We ran PBE+D3(BJ) on a sheet of TaWS3Se (C2/m) (2 layers) and found that its N(E) within ~0.2 eV of EF is 0.487 states/eV per atom.
We ran r²SCAN on CrCS (Pmn2₁) (remark: doubtful: the cell's symmetry or starting geometry may have kept it from a lower structure) and found that its N(E) within ~0.2 eV of EF is 0.594 states/eV per atom.
When NiPtGeSi (Pmc2₁) is calculated with PBE, the N(E) within ~0.2 eV of EF is 0.240 states/eV per atom.
When the (110) surface of TiAu4 (I4/m) (4.6 Å film) is calculated with LDA, the N(E) within ~0.2 eV of EF is 0.876 states/eV per atom.
We ran PBE on ordered Zr₀.₅Ti₀.₅Si (P2₁/m) and found that its N(E) within ~0.2 eV of EF is 0.291 states/eV per atom.
When a (111) film of Cu (ca. 10 Å thick, outermost copper exchanged for iridium) is calculated with PBEsol, the N(E) within ~0.2 eV of EF is 0.793 states/eV per atom.
We ran PBE on the (100) surface of FeCoB2 (Pmn21) (9.0 Å film) and found that its N(E) within ~0.2 eV of EF is 0.608 states/eV per atom, its DOS spin polarization near EF is -48.02 % and its largest atomic spin magnetic moment is 2.004 Bohr magnetons.
When a (100) film of Co₃PtPd₂O₆ (roughly 13 angstroms thick, using the ordered phase's crystallographic axes, outermost oxygen atoms replaced by selenium) is calculated with PBE+U, the N(E) within ~0.2 eV of EF is 0.218 states/eV per atom.
When the (101) surface of TiSb2 (I4/mcm) (6.5 Å film) is calculated with PBEsol, the N(E) within ~0.2 eV of EF is 0.631 states/eV per atom.
When a sheet of tetragonal FeTe (P4/nmm) (3 ML) is calculated with LDA, the N(E) within ~0.2 eV of EF is 0.838 states/eV per atom, the DOS spin polarization near EF is -5.61 % and the largest atomic spin magnetic moment is 1.920 Bohr magnetons.
When hexagonal close-packed Mn(0001) (12.0-Å-thick slab) is calculated with PBEsol (remark: doubtful), the N(E) within ~0.2 eV of EF is 1.102 states/eV per atom.
We ran PBE on Sn₄Cu(110) (Ccce) (8.5-Å-thick slab) (remark: doubtful) and found that its N(E) within ~0.2 eV of EF is 0.430 states/eV per atom.
We ran PBEsol on FeCo(010) (Cmmm) (15.9-Å-thick slab) and found that its N(E) within ~0.2 eV of EF is 0.927 states/eV per atom, its DOS spin polarization near EF is -62.65 % and its largest atomic spin magnetic moment is 2.788 Bohr magnetons.
When AlZn (R3̄m) is calculated with PBE, the N(E) within ~0.2 eV of EF is 0.313 states/eV per atom and the average Fermi velocity is 14.45 10⁵ m/s.
When ordered Sn₀.₅Si₂Ge₁.₅C (Cm) is calculated with PBEsol, the N(E) within ~0.2 eV of EF is 0.074 states/eV per atom.
We ran PBEsol on hcp Ir(101̄0) (P6₃/mmc) (7.1-Å-thick slab) and found that its N(E) within ~0.2 eV of EF is 1.313 states/eV per atom.